First-principles data

compound  symmetry  case  method  remark  result
monoclinic ZrO₂  -  Cl–La complex (Cl_O–La_Zr), charge -1, spin 1/2, on the O site with 3 Zr at a mean 2.09 Å, about C1 symmetry, nucleus: Zr with 6 O at 2.05 to 2.30 Å and 1 Cl at 2.49 Å, with the most spin  r²SCAN on HSE06 geometries  -  local spin population from Voronoi analysis 0.360 electrons
monoclinic ordered Ga₀.₁₂₅Al₀.₈₇₅N  Cm, No. 8  substitutional Re on the Ga site, ordered alloy  r2SCAN meta-GGA  the spin is unsure  number of singly occupied orbitals in the +4 charge state 0.0; number of singly occupied orbitals in the +3 charge state 1; number of singly occupied orbitals in the +2 charge state 2; number of singly occupied orbitals in the +1 charge state 1; number of singly occupied orbitals in the 0 charge state 0.0; number of singly occupied orbitals in the -1 charge state 5
InGaZnO₄ (amorphous)  -  reaction In-O + HCl → In-Cl + H-O of one molecule with one In-O bond, averaged over 3 representative bonds  PBE0-D3(BJ) on r²SCAN+rVV10 geometries  the same calculation in r2SCAN+rVV10 missed its lab check on reaction energies; a learned potential made the glass; the search is unsure in glasses with a metal; at some sites the attacked bond doesn't fully break  energy of the product minus that of the free molecule plus the empty glass 0.88 eV
single Cs atom on free-standing monolayer 1H-WS₂ with one S of the top layer substituted by O  -  -  HSE06+rVV10 on r²SCAN+rVV10 geometries  not checked against measurements  Eb(top→bottom) through the sheet, referenced to the landing site 13.96 eV; Ea for penetration of the sheet from below, from the landing site 13.46 eV
hexagonal Ti₂AlC  P6₃/mmc, No. 194  Be at an interstitial site  r2SCAN meta-GGA  -  Be magnetic moment 0 Bohr magnetons; V_rel 3.8 Å³; shortest Be-Al interatomic distance 2.20 angstrom; shortest Be-Ti interatomic distance 2.81 angstrom
hydroxylated (101) face of α-cristobalite SiO₂ with 4.9 OH nm⁻² present as single silanols  -  band of the Hf-N stretch of NH2 bonded to Hf (mixed with the motion of the slab's own bonds; one mode per cell) at the reacting site after the step O-HfCl3* + NH3 → O-HfCl2(NH2)* + HCl (earlier: HfCl4 binds at O-H and loses Cl as HCl), A_cell = 1.6 nm²  r²SCAN+rVV10  the product may have lower forms  average length of the stretching bonds 2.054 angstrom; longitudinal Cartesian force constant between the bonded atoms 16.0 eV/Å²
HfZrO4  Pc  Sc on Hf's site next to a vacancy of O, polar orthorhombic phase, Hf and Zr in alternate (001) planes, charge 0, spin 1/2, on the O site with 2 Hf and 1 Zr at a mean 2.11 Å, about C1 symmetry, nucleus: Zr with 6 O at 2.02 to 2.22 Å, with the most spin  DD-PBE0 on HSE06 geometries  -  quadrupole interaction constant eQV_zz/h for zirconium-91 -60.0 MHz; local spin population from Voronoi analysis 0.243 electrons
adsorbate-free AlSb(110)  -  reaction Al(CH3)3(g) → Al(CH3)2* + CH3* (dissociative adsorption; Al(CH3)2 goes to the Sb atom and CH3 to the Al atom) at two bonded surface atoms (bare Al and bare Sb), lateral cell area of 1.61 nm²  rev-vdW-DF2//r²SCAN+rVV10  r2SCAN+rVV10 missed its lab check on barriers  Ea (relative to the adsorbed state) 0.12 eV; ETS relative to separated reactants -0.85 eV; reverse reaction barrier 0.35 eV
tetragonal SrTiO₃  I4/mcm, No. 140  Al–vacancy complex (Al_Ti–v_O), charge +2, spin 1/2, on the O site with 4 Sr and 2 Ti at a mean 2.49 Å, about C1 symmetry, nucleus: Al with 5 O at 1.78 to 1.85 Å, part of the defect, 1.84 Å from the atom with the most spin  r²SCAN on HSE06 geometries  some of the distortion may be the host's own; the isotropic part lacks core polarization  a_iso(²⁷Al) -27.2 MHz; ²⁷Al dipolar hyperfine coupling b (A∥ = a_iso + 2b) -0.74 MHz
orthorhombic ZrSi₂  Cmcm, No. 63  -  RPBE on rescaled r²SCAN geometries  not checked against measurements  bulk ballistic conductance per unit area along [100] at 300 K 0.341 ×10¹⁵ S/m²
hexagonal La₂O₃  -  Y–Y complex (Y_La–Y_La), charge -1, spin 1/2, about C1 symmetry, nucleus: La with 7 O at 2.31 to 2.77 Å, 6.65 Å from the atom with the most spin  DD-PBE0 on HSE06 geometries  the defect's images may have set the spin's place  local spin population from Voronoi analysis 0.005 electrons
B4 ZnO with 2.08% Se occupancy of the anion site  -  Zn₄₈O₄₇Se cell at zero stress, uniform ferroelectric switching through the h-BN-like structure  r2SCAN meta-GGA  the same calculation in r2SCAN+rVV10 missed its lab check; real films switch at far lower fields  intrinsic coercive field for forward switching, from the steepest slope of the energy path 19.8 MV/cm; backward-switching intrinsic Ec, from the steepest gradient of the energy–polarization path 19.9 MV/cm